{"compound": "TiN(100)/KSmS2(10-14) stack", "method": "r²SCAN+rVV10 with HSE06 band edges", "remark": "this method failed a lab check: a barrier's change between two metals on one substrate; 4f levels left out", "Schottky barrier to the conduction band [eV]": 0.402, "Schottky barrier to the valence band [eV]": 2.69}
{"compound": "Pt(100) on a PbBi2S4(001) substrate", "method": "r²SCAN+rVV10", "remark": "this method failed a lab check: work of separation", "interfacial work of separation [J m⁻²]": 2.27}
{"compound": "hexagonal GaN(11-20)/InVO4(011)", "method": "r²SCAN+rVV10 with HSE06 band edges", "VBO (GaN − InVO4) [eV]": 1.78, "CBO (GaN − InVO4) [eV]": 0.327}
{"compound": "Zr/SiGe(001) stack", "method": "r²SCAN", "interface energy [J m⁻²]": -2.12}
{"compound": "LaYO3(100)/CuAlTe2(110)", "method": "r²SCAN+rVV10 with HSE06 band edges", "VBO (LaYO3 − CuAlTe2) [eV]": -2.63, "CBO (LaYO3 − CuAlTe2) [eV]": 1.61}
{"compound": "R-3m B6As(0001) on I41/amd CaCrO4(110)", "method": "r²SCAN+rVV10 with HSE06 band edges", "VBO (B6As − CaCrO4) [eV]": 1.71, "CBO (B6As − CaCrO4) [eV]": 1.54}
{"compound": "VGe2/SiGe(001) stack", "method": "r²SCAN", "interface energy [J m⁻²]": 1.11}
{"compound": "vertical SnS2/SiH heterostructure of monolayers", "method": "HSE06 with r²SCAN's spin-orbit shift", "remark": "unreliable, as it has next to no gap", "calculated energy gap of SiH [eV]": 2.91, "calculated energy gap of SnS2 [eV]": 2.46}
{"compound": "P63/mmc Al5C3N(0001) on Pmc21 ScAlN2(100) [wurtzite (11-20)]", "method": "r²SCAN+rVV10 with HSE06 band edges", "VBO (Al5C3N − ScAlN2) [eV]": 0.168, "CBO (Al5C3N − ScAlN2) [eV]": -1.74}
{"compound": "AlAs(110)/GaAs(110)", "method": "r²SCAN+rVV10 with HSE06 band edges", "VBO (AlAs − GaAs) [eV]": -0.644, "CBO (AlAs − GaAs) [eV]": 0.0298, "experimental value": "the interface of GaAs with AlAs: valence band offset 0.44 eV (in size, photoemission), conduction band offset 0.29 eV (AlAs's edge is the higher, 300 K)"}
{"compound": "Ti3P (301)", "space_group": "No. 62", "method": "PBEsol", "work function Φ [eV]": 3.69}
{"compound": "Ga8As7N", "space_group": "No. 216", "method": "r²SCAN", "ΔHf [eV atom⁻¹]": -0.34}
{"compound": "TaIr3(110) on a BeTe(110) substrate", "method": "r²SCAN+rVV10", "remark": "this method failed a lab check: work of separation", "interfacial work of separation [J m⁻²]": 2.64}
{"compound": "In0.625Ga0.375As0.875Sb0.125/In0.375Al0.625As0.6875Sb0.3125 interface on a (001) In0.25Al0.75As substrate", "method": "HSE06+SOC", "CBO (In0.375Al0.625As0.6875Sb0.3125 − In0.625Ga0.375As0.875Sb0.125) [eV]": 0.862, "VBO (In0.625Ga0.375As0.875Sb0.125 − In0.375Al0.625As0.6875Sb0.3125) [eV]": 0.0758, "calculated energy gap of In0.625Ga0.375As0.875Sb0.125 [eV]": 0.354, "calculated energy gap of In0.375Al0.625As0.6875Sb0.3125 [eV]": 1.29}
{"compound": "Pd4InSn", "space_group": "Pmc21", "system": "(011) surface", "method": "r²SCAN", "surface energy γ [J m⁻²]": 1.28}
{"compound": "BaO(100)/AlInN2(100) [wurtzite (11-20)]", "method": "r²SCAN+rVV10 with HSE06 band edges", "VBO (BaO − AlInN2) [eV]": -1.66, "CBO (BaO − AlInN2) [eV]": -0.953}
{"compound": "Nb2CS2–1L GaS interface", "method": "r²SCAN+rVV10 with HSE06 band edges", "remark": "this method failed a lab check: a barrier's change between two contacts, against spectra", "Schottky barrier to the conduction band [eV]": 1.97, "Schottky barrier to the valence band [eV]": 1.31}
{"compound": "Re(0001) on Ta-ended TaN(10−12) (tungsten carbide structure)", "method": "r²SCAN+rVV10", "interfacial work of separation [J m⁻²]": 4.54, "work of adhesion (capped at twice the metal surface energy) [J m⁻²]": 4.54, "contact angle θ [°]": 65.4, "interface distance d_int [Å]": 1.94}
{"compound": "CaF2(111)/Ho2O2Se(0001)", "method": "r²SCAN+rVV10 with HSE06 band edges", "remark": "4f levels left out", "VBO (CaF2 − Ho2O2Se) [eV]": -5.01, "CBO (CaF2 − Ho2O2Se) [eV]": 1.52}
{"compound": "CuGaS2(110)/LiCl(100)", "method": "r²SCAN+rVV10 with HSE06 band edges", "VBO (CuGaS2 − LiCl) [eV]": 2.68, "CBO (CuGaS2 − LiCl) [eV]": -3.03}
{"compound": "TaW3C4", "space_group": "No. 187", "method": "r²SCAN", "volume per atom [Å³ per atom]": 10.7}
{"compound": "Y2O2(O2)", "space_group": "No. 157", "method": "G0W0 with spin-orbit coupling", "calculated electronic band gap [eV]": 6.28}
{"compound": "Ni4Hg2ZnAl2", "space_group": "No. 139", "method": "a learned potential, on a structure that the potential relaxed and DFT didn't", "equilibrium volume V0 from ML force field relaxation only (no DFT relaxation) [Å³ per atom]": 13.47, "energy of formation ΔEf from a machine-learned interatomic potential at the geometry optimized with that potential rather than DFT [eV atom⁻¹]": -0.353, "machine-learned force field energy above the hull of competing phases (MLFF-optimised geometry, not optimised by DFT) [meV atom⁻¹]": 44}
{"compound": "P63/mmc Ru(0001) on R-3m Ba3As2O8(0001)", "method": "r²SCAN+rVV10", "remark": "this method failed a lab check: work of separation", "interfacial work of separation [J m⁻²]": 0.656}